formula  symmetry  system  functional  remark  result
N<sub>2</sub>OSr<sub>4</sub>  P-1  -  DFT (r2SCAN)  -  net spin moment 0.0 Bohr magnetons per atom
Ba<sub>3</sub>Nb<sub>2</sub>O<sub>7</sub>  I4/mmm  -  DFT (r2SCAN)  -  net spin moment 0.0 Bohr magnetons per atom
Co<sub>4</sub>Ga<sub>8</sub>Li<sub>3</sub>Ni<sub>3</sub>  Cmmm  double counting: fixed, bands: r2scan, kelvin: 600  r2SCAN+DMFT at 600 K with a fixed double counting, paramagnetic  -  DMFT bandgap E<sub>g</sub> in the PM phase 0.0 eV; largest long-lived local moment of the paramagnet along a single axis from dynamical mean-field theory 0.60 μ_B; largest instantaneous local magnetic moment along one axis from DMFT 1.50 μ_B
Sn<sub>2</sub>V<sub>2</sub>Zn  Cmce  -  DFT (r2SCAN)  -  theoretical density 7.55 g/cm3; energy relative to competing phases 41 meV/atom; cohesive energy (E<sub>coh</sub>) 3.54 eV atom⁻¹; N(E<sub>F</sub>) 0.34 per eV per atom
SrMn2Co2GaAl2As  P4mm  -  DFT (r2SCAN)  -  net spin moment 0.0 Bohr magnetons per atom
Cu<sub>2</sub>P<sub>2</sub>Pt  Cmc2<sub>1</sub>  -  r2SCAN+rVV10  -  atomic volume 14 Å³ per atom
BiCoO<sub>6</sub>SbSr  Ama2  -  r2SCAN+U  -  atomic volume 15 Å³ per atom
O<sub>4</sub>WZr  P2/c  -  DFT (r2SCAN)  -  atomic volume 12 Å³ per atom
Fe<sub>9</sub>Si  R-3m  (01-18) facet  DFT (r2SCAN)  -  electron work function 3.8 eV
CTi<sub>3</sub>  C2/m  -  DFT (r2SCAN)  -  ΔE<sub>f</sub> -0.5 eV atom⁻¹
In<sub>2</sub>O<sub>5</sub>Ta  P2/c  -  DFT (r2SCAN)  -  ΔE<sub>f</sub> -2.3 eV atom⁻¹
AuCa<sub>2</sub>Co<sub>4</sub>Cu<sub>5</sub>Ge<sub>4</sub>O<sub>24</sub>  P222  -  DFT (r2SCAN)  -  G-modulus 125 GPa; Young's modulus 316 GPa
Bi<sub>2</sub>SSe<sub>2</sub>  Pnma  -  r2SCAN+rVV10  -  net spin moment 0.0 Bohr magnetons per atom
Mn2CuGa  I4/mmm  -  DFT (r2SCAN)  -  atomic volume 14 Å³ per atom
BNiSb<sub>2</sub>  P2<sub>1</sub>/c  -  r2SCAN+rVV10  -  ΔE<sub>f</sub> -0.1 eV atom⁻¹
MoO<sub>6</sub>Zn<sub>3</sub>  P2  -  DFT (r2SCAN)  -  ΔE<sub>f</sub> -1.8 eV atom⁻¹
AuInMoS<sub>4</sub>  P-4m2  -  r2SCAN+rVV10  -  atomic volume 20 Å³ per atom
AlIrMn<sub>2</sub>  P4/mmm  -  DFT (r2SCAN)  -  theoretical density 9.83 g/cm3; energy relative to competing phases 13 meV/atom; cohesive energy (E<sub>coh</sub>) 4.83 eV atom⁻¹; N(E<sub>F</sub>) 0.48 per eV per atom
Co<sub>3</sub>Ru<sub>4</sub>Ta  Im-3m  spin-paired calculation  DFT (r2SCAN)  -  theoretical density 12.23 g/cm3; cohesive energy (E<sub>coh</sub>) 5.58 eV atom⁻¹; N(E<sub>F</sub>) 2.131 per eV per atom
B<sub>2</sub>LiNi<sub>2</sub>  P4/mbm  -  DFT-PBEsol  -  bulk modulus B<sub>0</sub> 211 GPa
NaCoTaO4  C2/m  -  r2SCAN+U  -  atomic volume 12 Å³ per atom
MgN<sub>4</sub>Ta<sub>2</sub>  Cc  -  DFT (r2SCAN)  -  atomic volume 12 Å³ per atom
GeMgP<sub>4</sub>Sr<sub>3</sub>  Pnna  -  DFT (r2SCAN)  -  ΔE<sub>f</sub> -1.0 eV atom⁻¹
CoO<sub>3</sub>Pt  R-3  -  r2SCAN+U  -  theoretical density 9.28 g/cm3
CoSiY  P6<sub>3</sub>/mmc  (10-11) facet  DFT (r2SCAN)  -  specific surface energy 1.4 J m-2
AuGeP  Cc  -  r2SCAN+rVV10  -  theoretical density 8.45 g/cm3; energy relative to competing phases -86 meV/atom; cohesive energy (E<sub>coh</sub>) 3.97 eV atom⁻¹
Cr<sub>3</sub>MgS<sub>4</sub>  C2/c  element: Cr  r2SCAN+U+V  -  average Hubbard interaction ⟨U⟩ by the linear-response (LR) method at the r2SCAN level 5.91 eV; average metal–ligand intersite Hubbard V from linear response (r2SCAN) 0.28 eV
F<sub>6</sub>RaZr  Fm-3m  (100) facet  DFT (r2SCAN)  -  specific surface energy 0.2 J m-2
TiMo6Te6  C2/m  -  r2SCAN+rVV10  -  G-modulus 20 GPa; Young's modulus 51 GPa
Ba2HfOS3  I4/mmm  -  DFT (r2SCAN)  -  theoretical density 5.40 g/cm3; energy relative to competing phases 28 meV/atom; cohesive energy (E<sub>coh</sub>) 5.78 eV atom⁻¹
NiGe6  P-3m1  -  DFT (r2SCAN)  -  ΔE<sub>f</sub> 0.0 eV atom⁻¹
MoRu<sub>40</sub>Si<sub>39</sub>  I4/m  -  DFT (r2SCAN)  the magnetic order is undecided  net spin moment 0.0 Bohr magnetons per atom